Calculated properties

At the r2SCAN meta-GGA level, a (1 1 0)-oriented surface of LaNiBi (F-43m, no. 216) (film thickness 4.7 Å) (remark: doubtful: two programs disagree under PBEsol) shows a shortest nearest-neighbor distance of 2.372 Å.
According to HSE06 hybrid DFT, a (11-20)-oriented surface of SrZnOTe (P63mc, no. 186) (film thickness 6.2 Å) has a nearest-neighbor distance averaged over all atoms of 2.156 Å, a film thickness (nucleus to nucleus) of 4.709 Å and a shortest nearest-neighbor distance of 1.828 Å.
According to DFT (PBEsol), NaPoSeS (F222, no. 22) has an atomic volume of 25 A^3/atom.
At the HSE12s level, a (0 0 1)-oriented surface of Li4SeO5 (C2/c, no. 15) (film thickness 11.6 Å) shows an ionization potential (IP) of 7.0 eV.